Relaxed structures from a DFT study of these cases:
- bis(ethylcyclopentadienyl)ruthenium adsorbed on a full inhibitor layer of 2,2,6,6-tetramethyl-3,5-heptanedione (enol) (bound by Hthd → C11H19O2* + ½ H2; 1.7 per nm²) on bare TiN(100)
- the reaction [C11H19O2]* + Ru(EtCp)2 → EtCp* + [C11H19O2]Ru(EtCp)* (Ru(EtCp)2 = bis(ethylcyclopentadienyl)ruthenium) at a full inhibitor layer of 2,2,6,6-tetramethyl-3,5-heptanedione (enol) (bound by Hthd → C11H19O2* + ½ H2; 1.7 per nm²) on bare TiN(100)
- bis(ethylcyclopentadienyl)ruthenium adsorbed on a full inhibitor layer of 2,2,6,6-tetramethyl-3,5-heptanedione (enol) (bound by Hthd → C11H19O2* + ½ H2; 1.7 per nm²), less one molecule per cell, on bare TiN(100)
- the reaction [C11H19O2]* + Ru(EtCp)2 → EtCp* + [C11H19O2]Ru(EtCp)* (Ru(EtCp)2 = bis(ethylcyclopentadienyl)ruthenium) at a full inhibitor layer of 2,2,6,6-tetramethyl-3,5-heptanedione (enol) (bound by Hthd → C11H19O2* + ½ H2; 1.7 per nm²), less one molecule per cell, on bare TiN(100)
- the reaction Ru(EtCp)2 → C14H17Ru* + H* (by C-H scission, on the surface's metal atoms; Ru(EtCp)2 = bis(ethylcyclopentadienyl)ruthenium) at a full inhibitor layer of 2,2,6,6-tetramethyl-3,5-heptanedione (enol) (bound by Hthd → C11H19O2* + ½ H2; 1.7 per nm²), less one molecule per cell, on bare TiN(100)

They can include metastable forms and reference structures, such as a clean host or a free molecule. Learned potentials proposed many of the starting structures, and made any amorphous part.

A slab (C36H56N80O4RuTi80), relaxed in r2SCAN+rVV10 with the first 80 atoms held:
257
Lattice="13.3585 0 0 0 13.3585 0 0 0 30" pbc="T T F"
N 0 0 6
N 6.679 0 6
Ti 4.676 0.668 6
Ti 11.355 0.668 6
N 2.672 1.336 6
N 9.351 1.336 6
Ti 0.668 2.004 6
Ti 7.347 2.004 6
N 5.343 2.672 6
N 12.023 2.672 6
Ti 3.34 3.34 6
Ti 10.019 3.34 6
N 1.336 4.008 6
N 8.015 4.008 6
Ti 6.011 4.676 6
Ti 12.691 4.676 6
N 4.008 5.343 6
N 10.687 5.343 6
Ti 2.004 6.011 6
Ti 8.683 6.011 6
N 0 6.679 6
N 6.679 6.679 6
Ti 4.676 7.347 6
Ti 11.355 7.347 6
N 2.672 8.015 6
N 9.351 8.015 6
Ti 0.668 8.683 6
Ti 7.347 8.683 6
N 5.343 9.351 6
N 12.023 9.351 6
Ti 3.34 10.019 6
Ti 10.019 10.019 6
N 1.336 10.687 6
N 8.015 10.687 6
Ti 6.011 11.355 6
Ti 12.691 11.355 6
N 4.008 12.023 6
N 10.687 12.023 6
Ti 2.004 12.691 6
Ti 8.683 12.691 6
Ti 0 0 8.112
Ti 6.679 0 8.112
N 4.676 0.668 8.112
N 11.355 0.668 8.112
Ti 2.672 1.336 8.112
Ti 9.351 1.336 8.112
N 0.668 2.004 8.112
N 7.347 2.004 8.112
Ti 5.343 2.672 8.112
Ti 12.023 2.672 8.112
N 3.34 3.34 8.112
N 10.019 3.34 8.112
Ti 1.336 4.008 8.112
Ti 8.015 4.008 8.112
N 6.011 4.676 8.112
N 12.691 4.676 8.112
Ti 4.008 5.343 8.112
Ti 10.687 5.343 8.112
N 2.004 6.011 8.112
N 8.683 6.011 8.112
Ti 0 6.679 8.112
Ti 6.679 6.679 8.112
N 4.676 7.347 8.112
N 11.355 7.347 8.112
Ti 2.672 8.015 8.112
Ti 9.351 8.015 8.112
N 0.668 8.683 8.112
N 7.347 8.683 8.112
Ti 5.343 9.351 8.112
Ti 12.023 9.351 8.112
N 3.34 10.019 8.112
N 10.019 10.019 8.112
Ti 1.336 10.687 8.112
Ti 8.015 10.687 8.112
N 6.011 11.355 8.112
N 12.691 11.355 8.112
Ti 4.008 12.023 8.112
Ti 10.687 12.023 8.112
N 2.004 12.691 8.112
N 8.683 12.691 8.112
N 6.682 0 10.236
Ti 4.683 0.661 10.227
Ti 11.383 0.677 10.229
N 2.667 1.338 10.242
N 9.356 1.332 10.239
Ti 0.639 1.993 10.228
Ti 7.342 2.004 10.226
N 5.341 2.671 10.238
Ti 3.338 3.34 10.224
Ti 10.037 3.329 10.213
N 1.333 4.005 10.242
N 8.021 4.006 10.237
Ti 6.012 4.675 10.216
Ti 12.69 4.674 10.238
N 4.001 5.344 10.237
N 10.69 5.347 10.242
Ti 1.984 6.024 10.216
Ti 8.684 6.012 10.224
N 6.682 6.68 10.237
Ti 4.68 7.343 10.222
Ti 11.383 7.359 10.228
N 2.667 8.019 10.239
N 9.356 8.013 10.244
Ti 0.64 8.675 10.227
Ti 7.343 8.69 10.227
N 5.342 9.351 10.228
Ti 3.341 10.022 10.23
Ti 10.039 10.007 10.223
N 1.335 10.686 10.246
N 8.023 10.684 10.238
Ti 6.013 11.356 10.21
Ti 12.692 11.354 10.245
N 4 12.025 10.238
N 10.689 12.024 10.246
Ti 1.982 12.705 10.221
Ti 8.679 12.687 10.229
N 12.022 2.676 10.264
N 0 6.676 10.265
N 12.024 9.355 10.27
N -0.001 13.355 10.27
Ti 2.68 1.336 12.229
Ti 9.341 1.336 12.221
Ti 5.345 2.671 12.231
Ti 1.333 4.009 12.234
Ti 8.008 4.011 12.225
Ti 4.014 5.339 12.225
Ti 10.688 5.342 12.232
Ti 6.679 6.679 12.232
Ti 2.679 8.017 12.223
Ti 9.345 8.016 12.23
Ti 5.344 9.349 12.227
Ti 1.334 10.695 12.236
Ti 8.002 10.693 12.238
Ti 4.02 12.019 12.231
Ti 10.693 12.014 12.237
N 11.332 0.655 12.327
N 0.686 2.021 12.329
N 9.993 3.346 12.334
N 12.69 4.676 12.346
N 2.029 6.005 12.338
N 11.336 7.333 12.333
N 0.692 8.695 12.325
N 6.008 11.351 12.326
Ti 6.675 13.352 12.251
Ti 13.356 0.019 12.434
N 4.673 0.67 12.383
N 7.346 2.004 12.399
Ti 12.016 2.669 12.415
N 3.342 3.34 12.391
N 6.011 4.675 12.39
N 8.68 6.011 12.393
Ti 0.002 6.68 12.415
N 4.676 7.343 12.386
N 7.345 8.682 12.388
Ti 12.027 9.334 12.432
N 3.341 10.02 12.392
N 10.001 10.022 12.359
N 12.693 11.356 12.359
N 2.023 12.688 12.353
N 8.689 12.69 12.367
O 0.042 0.164 14.406
O 11.909 2.594 14.374
O 0.1 6.75 14.38
O 12.025 9.227 14.407
H 4.835 8.998 14.532
H 10.38 4.507 14.737
H 1.671 4.855 14.697
H 10.377 10.984 14.851
H 1.668 11.705 14.856
H 9.209 2.344 14.99
H 2.902 6.957 15.025
H 7.147 8.123 15.002
H 8.239 13.044 15.041
H 2.735 0.556 15.104
H 5.7 0.637 15.2
H 8.126 10.36 15.223
C 7.279 11.028 15.244
C 7.34 12.458 15.153
C 6 12.958 15.235
C 5.91 10.637 15.397
C 5.127 11.833 15.385
H 9.519 8.674 15.51
C 5.358 9.249 15.473
H 4.052 11.868 15.47
C 0.092 0.457 15.64
C 11.811 2.339 15.612
C 0.274 7.043 15.601
C 12.1 9.019 15.655
H 0.457 4.265 15.846
C 10.621 4.542 15.803
C 1.404 4.8 15.756
H 5.894 7.187 15.825
C 6.378 8.164 15.778
H 11.632 11.789 15.803
H 11.555 5.095 15.925
C 10.757 11.138 15.866
C 1.384 11.688 15.911
H 0.467 11.103 16.002
C 9.399 2.376 16.069
C 2.674 6.925 16.096
C 2.475 0.584 16.169
H 4.555 9.232 16.215
C 12.611 1.393 16.265
H 2.178 4.223 16.269
H 9.824 5.09 16.312
C 1.333 6.213 16.343
C 12.951 8.077 16.254
C 10.718 3.116 16.359
H 9.986 11.649 16.45
C 1.201 13.117 16.435
H 9.429 1.352 16.45
H 2.325 1.626 16.46
H 8.559 2.895 16.54
H 2.645 7.949 16.477
C 9.84 8.899 16.532
C 11.094 9.792 16.516
H 2.165 11.173 16.476
H 3.487 6.389 16.598
H 3.32 0.183 16.736
H 6.874 8.351 16.734
H 10.045 7.952 17.035
H 9.019 9.407 17.045
Ru 6.501 11.915 17.082
H 12.601 1.398 17.343
H 13.046 8.124 17.327
C 1.081 6.125 17.85
C 10.941 3.172 17.869
H 3.574 10.321 17.944
C 0.945 13.084 17.942
C 11.559 10.022 17.954
H 12.53 10.521 17.985
H 11.908 3.619 18.112
H 0.088 5.723 18.064
H 13.338 12.63 18.176
H 10.896 2.181 18.325
H 10.161 3.782 18.332
H 1.821 5.462 18.305
H 1.17 7.098 18.336
H 0.968 0.726 18.38
H 1.724 12.492 18.429
H 11.636 9.09 18.516
H 10.836 10.658 18.473
H 8.807 12.855 18.619
H 6.56 0.989 18.691
H 5.625 8.986 18.693
C 7.8 12.483 18.738
C 6.612 13.273 18.78
H 8.088 10.268 18.916
C 7.418 11.115 18.889
C 3.714 9.951 18.962
C 5.994 11.046 19.029
C 5.503 12.391 18.96
H 4.468 12.69 19.033
H 3.194 8.997 19.055
C 5.196 9.804 19.28
H 3.232 10.658 19.64
H 5.314 9.515 20.331

A slab (C22H38N80O4Ti80), relaxed in r2SCAN+rVV10 with the first 80 atoms held:
224
Lattice="13.3585 0 0 0 13.3585 0 0 0 25" pbc="T T F"
N 0 0 6
N 6.679 0 6
Ti 4.676 0.668 6
Ti 11.355 0.668 6
N 2.672 1.336 6
N 9.351 1.336 6
Ti 0.668 2.004 6
Ti 7.347 2.004 6
N 5.343 2.672 6
N 12.023 2.672 6
Ti 3.34 3.34 6
Ti 10.019 3.34 6
N 1.336 4.008 6
N 8.015 4.008 6
Ti 6.011 4.676 6
Ti 12.691 4.676 6
N 4.008 5.343 6
N 10.687 5.343 6
Ti 2.004 6.011 6
Ti 8.683 6.011 6
N 0 6.679 6
N 6.679 6.679 6
Ti 4.676 7.347 6
Ti 11.355 7.347 6
N 2.672 8.015 6
N 9.351 8.015 6
Ti 0.668 8.683 6
Ti 7.347 8.683 6
N 5.343 9.351 6
N 12.023 9.351 6
Ti 3.34 10.019 6
Ti 10.019 10.019 6
N 1.336 10.687 6
N 8.015 10.687 6
Ti 6.011 11.355 6
Ti 12.691 11.355 6
N 4.008 12.023 6
N 10.687 12.023 6
Ti 2.004 12.691 6
Ti 8.683 12.691 6
Ti 0 0 8.112
Ti 6.679 0 8.112
N 4.676 0.668 8.112
N 11.355 0.668 8.112
Ti 2.672 1.336 8.112
Ti 9.351 1.336 8.112
N 0.668 2.004 8.112
N 7.347 2.004 8.112
Ti 5.343 2.672 8.112
Ti 12.023 2.672 8.112
N 3.34 3.34 8.112
N 10.019 3.34 8.112
Ti 1.336 4.008 8.112
Ti 8.015 4.008 8.112
N 6.011 4.676 8.112
N 12.691 4.676 8.112
Ti 4.008 5.343 8.112
Ti 10.687 5.343 8.112
N 2.004 6.011 8.112
N 8.683 6.011 8.112
Ti 0 6.679 8.112
Ti 6.679 6.679 8.112
N 4.676 7.347 8.112
N 11.355 7.347 8.112
Ti 2.672 8.015 8.112
Ti 9.351 8.015 8.112
N 0.668 8.683 8.112
N 7.347 8.683 8.112
Ti 5.343 9.351 8.112
Ti 12.023 9.351 8.112
N 3.34 10.019 8.112
N 10.019 10.019 8.112
Ti 1.336 10.687 8.112
Ti 8.015 10.687 8.112
N 6.011 11.355 8.112
N 12.691 11.355 8.112
Ti 4.008 12.023 8.112
Ti 10.687 12.023 8.112
N 2.004 12.691 8.112
N 8.683 12.691 8.112
N 6.681 0 10.238
Ti 4.679 0.664 10.222
Ti 11.381 0.679 10.227
N 2.667 1.34 10.241
N 9.356 1.332 10.239
Ti 0.641 1.993 10.229
Ti 7.344 2.008 10.222
N 5.341 2.672 10.238
Ti 3.338 3.343 10.226
Ti 10.038 3.326 10.217
N 1.333 4.005 10.244
N 8.022 4.007 10.237
Ti 6.011 4.675 10.218
Ti 12.691 4.675 10.242
N 4.001 5.346 10.238
N 10.689 5.345 10.244
Ti 1.985 6.024 10.216
Ti 8.684 6.01 10.226
N 6.682 6.68 10.238
Ti 4.68 7.343 10.221
Ti 11.382 7.359 10.227
N 2.667 8.019 10.241
N 9.356 8.012 10.239
Ti 0.641 8.673 10.227
Ti 7.343 8.688 10.221
N 5.341 9.351 10.237
Ti 3.34 10.022 10.225
Ti 10.039 10.005 10.218
N 1.334 10.685 10.243
N 8.022 10.686 10.237
Ti 6.011 11.354 10.218
Ti 12.691 11.355 10.242
N 4.001 12.025 10.237
N 10.689 12.025 10.244
Ti 1.985 12.704 10.215
Ti 8.684 12.689 10.225
N 12.024 2.676 10.269
N 13.357 6.675 10.264
N 12.024 9.355 10.269
N -0.001 13.355 10.266
Ti 6.678 0.001 12.232
Ti 2.682 1.339 12.227
Ti 9.341 1.334 12.228
Ti 5.345 2.672 12.232
Ti 1.332 4.012 12.237
Ti 8.007 4.012 12.225
Ti 4.015 5.341 12.227
Ti 10.689 5.339 12.232
Ti 6.679 6.68 12.233
Ti 2.682 8.017 12.226
Ti 9.342 8.013 12.227
Ti 5.344 9.351 12.232
Ti 1.334 10.69 12.234
Ti 8.007 10.691 12.226
Ti 4.015 12.019 12.226
Ti 10.688 12.019 12.232
N 11.333 0.653 12.325
N 0.69 2.018 12.326
N 9.999 3.346 12.341
N 2.026 6.008 12.339
N 11.333 7.334 12.323
N 0.69 8.697 12.323
N 10 10.026 12.341
N 2.026 12.686 12.338
Ti 0.002 0.009 12.42
N 4.677 0.668 12.39
N 7.345 2.004 12.389
Ti 12.022 2.662 12.428
N 3.342 3.341 12.39
N 6.011 4.676 12.39
N 12.689 4.675 12.353
N 8.681 6.01 12.391
Ti 0.003 6.69 12.415
N 4.677 7.348 12.392
N 7.346 8.684 12.388
Ti 12.022 9.343 12.431
N 3.342 10.021 12.39
N 6.012 11.355 12.39
N 12.69 11.353 12.353
N 8.68 12.689 12.39
O 0.068 0.105 14.377
O 11.958 2.53 14.391
O 0.061 6.784 14.372
O 11.979 9.218 14.395
H 1.663 4.893 14.728
H 9.376 9.377 14.73
H 9.304 2.483 14.758
H 1.568 11.542 14.779
H 10.674 4.549 14.901
H 2.719 0.335 14.965
H 10.98 11.357 14.99
H 2.718 7.036 15.173
C 0.128 0.351 15.619
C 11.837 2.222 15.618
C 0.091 6.993 15.62
C 11.863 8.92 15.625
H 0.339 4.24 15.71
C 1.284 4.786 15.749
C 9.403 2.292 15.832
C 9.435 9.153 15.799
H 9.351 8.071 15.94
C 1.356 11.526 15.852
C 2.536 0.357 16.044
H 9.401 1.212 16.003
C 10.69 4.428 15.987
H 0.445 10.946 16.011
C 10.866 11.187 16.064
C 2.464 6.931 16.232
C 12.644 1.272 16.262
H 8.531 2.725 16.331
H 2.004 4.19 16.316
C 12.634 7.939 16.264
H 8.587 9.632 16.297
H 2.484 1.399 16.369
C 10.699 2.94 16.355
H 9.804 4.913 16.402
H 11.571 4.948 16.369
C 1.133 6.172 16.391
C 10.762 9.688 16.37
H 2.182 11.016 16.353
H 9.968 11.706 16.408
C 1.233 12.962 16.376
H 3.386 13.237 16.539
H 11.726 11.641 16.561
H 3.274 6.377 16.717
H 2.406 7.927 16.677
H 12.612 1.244 17.339
H 12.591 7.901 17.34
C 10.761 2.791 17.873
C 0.809 6.019 17.877
C 10.78 9.479 17.882
C 1.032 12.943 17.89
H 13.193 5.548 18.027
H 10.611 8.434 18.149
H 10.672 1.747 18.182
H 0.088 12.466 18.162
H 1.045 0.59 18.313
H 11.694 3.192 18.276
H 9.935 3.343 18.327
H 11.729 9.8 18.319
H 9.985 10.073 18.34
H 1.564 5.388 18.351
H 0.81 6.979 18.395
H 1.841 12.378 18.358

A slab (C36H56N80O4RuTi80), relaxed in r2SCAN+rVV10 with the first 80 atoms held:
257
Lattice="13.3585 0 0 0 13.3585 0 0 0 30" pbc="T T F"
N 0 0 6
N 6.679 0 6
Ti 4.676 0.668 6
Ti 11.355 0.668 6
N 2.672 1.336 6
N 9.351 1.336 6
Ti 0.668 2.004 6
Ti 7.347 2.004 6
N 5.343 2.672 6
N 12.023 2.672 6
Ti 3.34 3.34 6
Ti 10.019 3.34 6
N 1.336 4.008 6
N 8.015 4.008 6
Ti 6.011 4.676 6
Ti 12.691 4.676 6
N 4.008 5.343 6
N 10.687 5.343 6
Ti 2.004 6.011 6
Ti 8.683 6.011 6
N 0 6.679 6
N 6.679 6.679 6
Ti 4.676 7.347 6
Ti 11.355 7.347 6
N 2.672 8.015 6
N 9.351 8.015 6
Ti 0.668 8.683 6
Ti 7.347 8.683 6
N 5.343 9.351 6
N 12.023 9.351 6
Ti 3.34 10.019 6
Ti 10.019 10.019 6
N 1.336 10.687 6
N 8.015 10.687 6
Ti 6.011 11.355 6
Ti 12.691 11.355 6
N 4.008 12.023 6
N 10.687 12.023 6
Ti 2.004 12.691 6
Ti 8.683 12.691 6
Ti 0 0 8.112
Ti 6.679 0 8.112
N 4.676 0.668 8.112
N 11.355 0.668 8.112
Ti 2.672 1.336 8.112
Ti 9.351 1.336 8.112
N 0.668 2.004 8.112
N 7.347 2.004 8.112
Ti 5.343 2.672 8.112
Ti 12.023 2.672 8.112
N 3.34 3.34 8.112
N 10.019 3.34 8.112
Ti 1.336 4.008 8.112
Ti 8.015 4.008 8.112
N 6.011 4.676 8.112
N 12.691 4.676 8.112
Ti 4.008 5.343 8.112
Ti 10.687 5.343 8.112
N 2.004 6.011 8.112
N 8.683 6.011 8.112
Ti 0 6.679 8.112
Ti 6.679 6.679 8.112
N 4.676 7.347 8.112
N 11.355 7.347 8.112
Ti 2.672 8.015 8.112
Ti 9.351 8.015 8.112
N 0.668 8.683 8.112
N 7.347 8.683 8.112
Ti 5.343 9.351 8.112
Ti 12.023 9.351 8.112
N 3.34 10.019 8.112
N 10.019 10.019 8.112
Ti 1.336 10.687 8.112
Ti 8.015 10.687 8.112
N 6.011 11.355 8.112
N 12.691 11.355 8.112
Ti 4.008 12.023 8.112
Ti 10.687 12.023 8.112
N 2.004 12.691 8.112
N 8.683 12.691 8.112
Ti 4.682 0.667 10.228
Ti 11.382 0.678 10.228
N 2.665 1.338 10.236
N 9.359 1.332 10.237
Ti 0.639 1.994 10.222
Ti 7.343 2.009 10.229
N 5.343 2.678 10.235
Ti 3.341 3.344 10.231
Ti 10.037 3.322 10.22
N 1.333 4.005 10.244
N 8.023 4.007 10.24
Ti 6.017 4.696 10.223
Ti 12.696 4.673 10.236
N 3.999 5.348 10.243
N 10.686 5.346 10.245
Ti 1.983 6.025 10.222
Ti 8.654 6.02 10.234
N 6.68 6.678 10.246
Ti 4.707 7.334 10.23
Ti 11.385 7.356 10.218
N 2.668 8.018 10.243
N 9.357 8.013 10.24
Ti 0.633 8.676 10.223
Ti 7.334 8.666 10.22
N 5.339 9.354 10.238
Ti 3.335 10.017 10.219
Ti 10.04 10.006 10.212
N 1.333 10.684 10.239
N 8.022 10.683 10.234
Ti 6.014 11.354 10.208
Ti 12.692 11.355 10.238
N 4.003 12.021 10.234
N 10.69 12.025 10.241
Ti 1.986 12.7 10.205
Ti 8.687 12.696 10.223
N 6.683 13.355 10.235
N 12.024 2.674 10.268
N 13.356 6.676 10.262
N 12.021 9.356 10.265
N 0 13.354 10.261
Ti 2.669 1.332 12.221
Ti 9.347 1.318 12.237
Ti 5.316 2.584 12.223
Ti 1.316 3.999 12.238
Ti 8.088 3.986 12.222
Ti 10.705 5.348 12.226
Ti 3.93 5.367 12.229
Ti 2.671 8.033 12.225
Ti 9.361 8.017 12.226
Ti 5.326 9.37 12.234
Ti 1.338 10.69 12.228
Ti 8.009 10.683 12.22
Ti 4.017 12.027 12.222
Ti 10.688 12.019 12.228
Ti 6.691 13.341 12.23
N 11.342 0.643 12.328
N 0.691 2.015 12.319
N 11.328 7.339 12.316
N 0.683 8.703 12.325
N 10.003 10.029 12.331
N 12.693 11.354 12.344
N 2.027 12.681 12.313
Ti 0.011 0.008 12.409
N 4.673 0.654 12.403
N 7.346 1.999 12.385
Ti 12.016 2.657 12.425
N 3.336 3.338 12.387
N 10.012 3.344 12.358
N 12.688 4.673 12.355
N 2.012 6.014 12.367
N 8.694 6.006 12.365
Ti 0.003 6.692 12.414
Ti 6.71 6.795 12.413
N 4.661 7.354 12.364
N 7.354 8.708 12.377
Ti 12.017 9.35 12.425
N 3.338 10.023 12.391
N 6.013 11.355 12.382
N 8.684 12.686 12.389
N 5.998 4.633 12.475
H 6.045 4.833 13.5
O 0.205 0.075 14.357
O 12 2.454 14.404
O 13.301 6.818 14.376
O 11.924 9.283 14.389
H 9.316 2.164 14.511
C 6.674 6.716 14.602
H 1.859 11.62 14.728
H 6.49 2.559 14.78
H 3.942 3.521 14.848
H 1.542 4.871 14.808
H 9.37 9.853 14.751
H 2.893 0.497 14.877
H 11.271 11.565 15.007
H 10.438 4.233 15.068
H 8.715 5.965 15.125
H 4.692 7.58 15.189
H 9.768 0.624 15.304
H 2.458 7.044 15.321
C 9.469 1.662 15.473
H 0.036 4.3 15.54
C 7.771 6.369 15.464
C 5.668 7.229 15.493
C 0.309 0.344 15.592
C 11.855 2.034 15.594
C 5.995 3.03 15.622
C 13.228 6.979 15.629
C 11.767 9.003 15.619
C 4.656 3.537 15.661
C 1.004 4.756 15.755
C 9.396 9.643 15.823
C 1.675 11.602 15.805
C 2.722 0.509 15.96
H 8.513 1.658 15.995
H 9.102 8.603 15.976
H 0.805 10.97 15.995
C 10.313 3.94 16.114
Ru 6.07 5.17 16.135
C 11.165 11.386 16.081
C 12.774 1.199 16.246
H 2.618 1.546 16.284
C 10.546 2.437 16.268
C 12.41 7.935 16.256
H 8.66 10.281 16.322
H 2.544 11.148 16.288
C 1.479 13.034 16.32
H 3.613 0.089 16.436
H 1.569 4.07 16.387
H 9.3 4.204 16.422
C 0.845 6.123 16.438
C 2.17 6.907 16.368
C 10.803 9.928 16.376
H 10.389 12.048 16.475
H 12.11 11.666 16.55
H 11.019 4.518 16.717
C 7.473 6.679 16.833
C 6.149 7.222 16.842
H 2.062 7.891 16.83
C 6.564 3.204 16.923
H 2.983 6.373 16.862
C 4.413 4.013 16.985
H 7.559 2.925 17.233
H 12.726 1.146 17.322
H 12.319 7.874 17.327
H 3.49 4.433 17.352
C 10.469 2.047 17.743
H 9.416 6.853 17.655
H 5.607 7.561 17.713
C 5.592 3.818 17.77
C 1.312 13.019 17.839
H 10.554 0.967 17.881
C 0.437 5.925 17.897
C 10.81 9.72 17.889
H 12.816 5.448 17.977
C 8.42 6.544 17.994
H 0.406 12.487 18.138
H 1.27 0.672 18.249
H 9.509 2.362 18.159
H 10.488 8.715 18.166
H 11.255 2.535 18.325
H 8.528 5.492 18.277
H 11.803 9.894 18.312
H 2.165 12.51 18.293
H 1.165 5.278 18.394
H 0.408 6.867 18.447
H 10.119 10.427 18.354
H 7.91 8.418 18.958
C 5.744 4.106 19.229
C 8.014 7.361 19.214
H 6.778 4.4 19.436
H 5.116 4.962 19.493
H 7.058 7.021 19.617
H 6.019 2.05 19.877
H 4.341 2.592 19.903
H 8.759 7.277 20.007
C 5.371 2.901 20.095
H 5.466 3.136 21.157
